| Crystal | Space group | Case | Functional | Remark | Result |
|---|---|---|---|---|---|
| SiO2(101) (α-cristobalite, 4.9 single silanols/nm²) | - | band of the antisymmetric Hf-Cl stretch of Cl bonded to Hf (mixed with the torsion of OH bonded to Si; one mode per cell) at the reacting site before the step O-HfCl3* + H2 → O-HfHCl2* + HCl (earlier: HfCl4 binds at O-H and loses Cl as HCl), 1.6 nm² cell | r2SCAN+rVV10 | not checked against measurements; less sure, as it couples to atoms that were held | infrared band strength per cell for out-of-plane polarisation 6.2 km/mol |
| intermediate in the aqueous cleavage of the B-O bond of B(OH)2-OSi(OH)3 (a cluster model of borosilicate glass) by H3PO4 | - | 1 further explicit water, etchant at 1 mol/L, associative path; at this point: adduct | B3LYP-D4/C-PCM | - | d(B–O) for the bond to the leaving group 1.449 Å |
| beta-Si3N4 | P63/m | C–Si defect pair (C_N–Si_N), charge +1, spin 1/2, on the N site with 3 Si at a mean 1.73 Å and the N site with 3 Si at a mean 1.73 Å, about C1 symmetry, nucleus: Si with 3 N at 1.73 to 1.76 Å and 1 C at 1.86 Å, 2.88 Å from the atom with the most spin | HSE06 hybrid DFT | this charge is never the stable one; the isotropic part lacks core polarization | ²⁹Si HFC Axx (principal value of smallest magnitude) -21.9 MHz; ²⁹Si A-tensor principal component of second-largest magnitude -22.6 MHz; silicon-29 hyperfine interaction along the principal axis of strongest coupling -26.8 MHz |
| amorphous Ga-Zn oxide (Ga:Zn = 1:2) | - | O atom (bonded to 2 Ga and 1 Zn at 1.86 to 1.98 Å), defect-free, quenched sample 4 | r2SCAN with semicore states | such values missed their lab check; a learned potential made the glass | ¹⁷O C_Q 4.38 MHz |